Computed values

bare Mo(110) surface relative to amorphous SiO2 with 4.1 OH nm⁻², initial uptake of Mo(CO)6 after the inhibitor trimethoxy(phenyl)silane (100 Pa; a layer with a one-molecule gap in each cell wherever it stays), precursor supplied at 10 Pa | transition-state theory on r2SCAN+rVV10 (no better than guessing on published processes) (remark: this method missed its lab check on sticking probabilities; first steps on ideal surfaces, not a film's selectivity; one patch of a glass that a learned potential made; the slab has a lower form; this approach missed its lab check on selectivity; uptake on Mo(110) may be too high) | orders of magnitude by which uptake on Mo(110) is faster than on SiO2 at 150 °C: 9.9 | orders of magnitude by which uptake on Mo(110) is faster than on SiO2 at 250 °C: 8.8 | orders of magnitude by which uptake on Mo(110) is faster than on SiO2 at 350 °C: 8.1